## Ti2ZnAl3 (space group P63/mmc), neutral Ti vacancy, 36-atom cell, from the pure elements
DFT (PBEsol) results
formation energy: 2.65 eV

## ε-VPO5 (space group Cc)
DFT (PBEsol) results
theoretical widest gap near the Fermi level: 1.707 eV
theoretical gap between filled and empty levels: 1.707 eV

## WMoSSe3 (space group Pm), sheet, 1 layer
r²SCAN+D3(BJ) results
remark: doubtful
electron affinity: 4.10 eV

## Zr2InAl (space group Pmmm)
AM05 results
volume: 20.1 Å³ per atom

## SnGe5Si8 (space group R3m), neutral Ge vacancy (site 3 of 5), 42-atom cell
r2SCAN meta-GGA results
largest shift of a host atom: 2.376 Å

## Cu2MnSiS4 (space group I-42m), Ga at the Si position, 1 in 5
r2SCAN meta-GGA results
theoretical widest gap near the Fermi level: 1.126 eV
theoretical gap between filled and empty levels: 0.000 eV

## Nb3B2 (space group P4/mbm), Au substituting for Nb (6-fold site), 1 in 18
r²SCAN+SOC results
density of states within about 0.4 eV of the Fermi level: 0.354 states/eV per atom

## Cu2Sn3, slab cut parallel to the (0001) plane, about 8 Å thick
DFT (PBEsol) results
density of states within about 0.2 eV of the Fermi level: 0.625 states/eV per atom

## rhombohedral perovskite LaAlO3, Sn at the Al position, 1 in 8
r2SCAN meta-GGA results
remark: doubtful
substitution energy: 7.63 eV

## NaAlPb2O6 (space group R3)
DFT (PBEsol) results
shear modulus (Hill average): 60.79 GPa
Young's modulus (Hill average): 154.8 GPa
elastic constant C11: 213.7 GPa
elastic constant C12: 96.34 GPa
elastic constant C13: 62.29 GPa
elastic constant C33: 170.7 GPa

## BaIr4Si4 (space group I4/m), (001) surface plane, 8.2 Å film
r2SCAN meta-GGA results
theoretical band gap: 0.00 eV

## LiFeSiO4 (space group Pc)
r2SCAN meta-GGA results
theoretical widest gap near the Fermi level: 2.347 eV
theoretical gap between filled and empty levels: 2.347 eV